Simulation summary

Q: What does PBEsol give for SrZn15S16 (Pm)?
A: The bulk modulus is 73 GPa.

Q: What does r2SCAN give for Cu3POSe3 (Cm)?
A: The bulk modulus is 52 GPa.

Task: estimate the r2SCAN result for NaCrTiO4 (P21/m).
Answer: bulk modulus 88 GPa

Task: estimate the r2SCAN result for Ni3Ru2Al6 (I4/mmm, No. 139).
Answer: bulk modulus 183 GPa

Q: What does r2SCAN give for Sc2Hf3Pt3Cu2Sn5 (C2, No. 5)?
A: The bulk modulus is 125 GPa.

Q: What does r2SCAN give for Ir (Cm)?
A: The bulk modulus is 246 GPa.
As measured, Ir (Fm-3m) has a bulk modulus of 365.79 GPa (298 K).

Task: estimate the PBEsol result for Cs5Nb14O20 (I4/mmm).
Answer: bulk modulus 90 GPa

Task: estimate the r2SCAN result for La4SnBiON (Pmn2_1, No. 31).
Answer: bulk modulus 37 GPa

Task: estimate the r2SCAN result for TaNb2C2 (R-3m).
Answer: bulk modulus 264 GPa

Q: What does r2SCAN give for Ba5Pt2Ga2O5 (I4/mmm, No. 139)?
A: The bulk modulus is 87 GPa.

Task: estimate the r2SCAN result for Bi12ZrO20 sillenite.
Answer: bulk modulus 59 GPa

Q: What does r2SCAN give for Ti3Mo2Tc2 (I4/mmm, No. 139)?
A: The bulk modulus is 206 GPa.